Calculated properties

## trigonal Hg1 S4 Zn3 in P3m1, (11-20) face, 7.7 Å film
PBE+D3(BJ) results
remark: doubtful: it includes the strain energy of another functional's geometry
surface energy per unit area: 0.48 J/m2

## monoclinic Ga4 Ni3 in C2/m, (001) face, 13.7 Å film
PBE results
electron work function: 4.24 eV

## L12 Zr3Al, (111) face, 5.1 Å film
BLYP results
remark: doubtful: it includes the strain energy of another functional's geometry
surface energy per unit area: 1.38 J/m2

## cubic B3 Ga1 P4 in P-43m
PBEsol results
lattice constant a: 4.762 Å
crystallographic density D_x: 3.476 g cm⁻³
average nearest-neighbor distance ⟨d_NN⟩: 2.041 Å
mean bond length at the P site for 4-fold coordination: 2.066 Å

## monoclinic Hf1 S4 V1 in P2/c, nanosheet, 2 layers
PBE results
DOS near E_F (about ±0.2 eV): 0.386 states/eV per atom
spin polarization around the Fermi energy: 96.17 %
highest spin moment of any atom: 1.277 μ_B

## monoclinic Ge1 N8 Si5 in Pm, neutral N vacancy (VN) (site 3 of 8), 28-atom cell
r2SCAN results
remark: doubtful
theoretical widest band gap in the vicinity of the Fermi level: 1.601 eV

## hexagonal close-packed Ni, (10-10) face, 8.6 Å film
r2SCAN results
DOS near E_F (about ±0.2 eV): 1.282 states/eV per atom
spin polarization around the Fermi energy: -77.86 %
highest spin moment of any atom: 0.917 μ_B

## Pd2 Pt2 S4 Se1 Te3, nanosheet
PBEsol results
alloy formation energy referenced to the corresponding PdPtSe2S2 and PdPtTe2S2 sheets: -1.878 meV/atom

## hexagonal Mo1 Nb1 S2 Se2 in P-6m2, neutral Mo vacancy (VMo), 24-atom cell, from the pure elements
rev-vdW-DF2 results
ΔE_f: 5.10 eV

## orthorhombic Al3 As1 P1 Sb1 in Imm2, (010) face, 8.2 Å film
PBE results
electron affinity: 4.21 eV

## Ca1 Pb1 Te2, (11-20)-oriented film, about 9 Å thick ({110} on the underlying cubic axes), with S for the outermost Te
LDA results
theoretical minimum direct band gap: 1.545 eV

## trigonal Bi1 I1 Te1 in P3m1, nanosheet, 1 layer
r2SCAN+SOC results
directionally averaged hole effective mass (harmonic mean): 0.702 m_0

## rhombohedral Al1 As1 Ga3 P3 in R3m
PBEsol results
V/N: 20.8 Å³/atom

## Na2Zn2SiSe in P4mm
PBEsol results
remark: doubtful: the gap is so narrow that the bands may be inverted
directionally averaged hole effective mass (harmonic mean): 0.238 m_0

## orthorhombic O4 Sn3 Zn1 in Pmm2, neutral O vacancy (VO) (next to 4 Sn), 32-atom cell, from the pure elements
r2SCAN+D3(BJ)-ATM results
remark: doubtful: it includes the strain energy of another functional's geometry
ΔE_f: 4.47 eV

## 4H-SnS2, nanosheet, 2 layers
HSE06@PBE results
theoretical minimum direct band gap: 2.450 eV
measured: bulk SnS2 (CdI2 type, P-3m1): smallest direct gap = 2.88 eV (single crystal, forbidden direct transitions, optical absorption)

## KSbS2 in C2/c, (001) surface, 5.8 Å film
r2SCAN results
surface energy per unit area: 0.15 J/m2

## hexagonal Al1 C1 Nb1 W1 in P6_3mc, Cd atom occupying an Al lattice site (CdAl), 1 in 8
r2SCAN results
DOS near E_F (about ±0.4 eV): 0.406 states/eV per atom

## orthorhombic Nb1 Si4 Y1 in Amm2, neutral Nb vacancy (VNb), 30-atom cell
PBEsol results
average outward movement of the atoms coordinating the defect site: -0.114 Å
maximum displacement of a host atom from its unrelaxed position: 0.184 Å

## tetragonal Al5 Cu1 Mo1 W1 in P4/mmm, neutral Cu vacancy (VCu), 32-atom cell
PBEsol results
DOS near E_F (about ±0.4 eV): 0.195 states/eV per atom

## SrLa in P-6m2, (11-20) surface, 5.8 Å film
PET-MAD-S 1.6 (machine-learned potential) results
surface energy per unit area: 0.57 J/m2

## monoclinic Al1 N4 Sc2 Y1 in C2/m, (010) face, 8.0 Å film
PBE results
average nearest-neighbor distance ⟨d_NN⟩: 2.065 Å
slab thickness d between the centres of the outermost atoms: 6.524 Å
minimum nearest-neighbour distance: 1.859 Å

## monoclinic S4 Sn1 V1 in P2/m
LDA results
magnetic moment: 0.09 μB per atom

## hexagonal B1 Se1 Ti1 W1 in P-6m2, neutral W vacancy (VW), 32-atom cell, from the pure elements
PBEsol results
ΔE_f: 1.10 eV

## monoclinic Mg2 Zn1 in C2/m
PBEsol results
minimum nearest-neighbour distance: 2.621 Å

## C4 Ge3 Si1, nanosheet
PET-MAD-S 1.6 (machine-learned potential) results
E_f: 0.66 eV atom⁻¹

## orthorhombic Ni1 Si1 in Pmmn, Zn atom occupying a Ni lattice site (ZnNi), 1 in 16
r2SCAN results
substitution energy E_sub: 2.41 eV

## Ba2PCl in R-3m
HSE06@PBE results
theoretical minimum direct band gap: 1.929 eV

## MgHgZn3S5 in R3m
PET-OMAD-S (machine-learned potential) results
C44: 21.05 GPa
ν_H: 0.337
polycrystalline longitudinal sound velocity: 4.638 km s⁻¹
isotropic aggregate V_S: 2.302 km s⁻¹
elastic-constant Debye temperature T_D: 278.8 K

## monoclinic Mo1 W1 in P2_1/m
PBE results
lattice constant a: 2.747 Å
lattice parameter b: 4.480 Å
unit-cell parameter c: 5.263 Å
crystallographic density D_x: 14.57 g cm⁻³
average nearest-neighbor distance ⟨d_NN⟩: 2.743 Å
β angle of the conventional unit cell: 100.0 deg

## monoclinic Cr3 Fe2 in C2/m
LDA results
remark: doubtful
magnetic moment: 0.65 μB per atom

## orthorhombic Os1 S1 Sn1 in Pmn2_1, (100) face, 7.6 Å film
PBEsol results
surface energy per unit area: 1.54 J/m2